Simulation summary

formula & case & method & remark & initial-state Zn 1s binding-energy shift (relative to its element's mean in the defect-free film) [eV] & initial-state Zn 1s binding-energy shift (relative to the same atom without the defect) [eV] \\
\hline
a-InGaZnO$_{4}$ model prepared by cooling at 270 K/ps & Zn atom (bonded to 4 O; 3.01 Å from the defect) at interstitial H (charge -1; as H on metal; nearest metals Zn at 1.7 Å, In at 1.8 Å, Ga at 3.0 Å, Zn at 3.0 Å and Ga at 3.5 Å) & r²SCAN & not checked against measurements; a learned potential made the glass; usually not the lowest form at this charge; without the cell's charged background, about 0.2 eV higher per unit of positive charge; with the core hole its sign may differ & 0.29 & 0.03 \\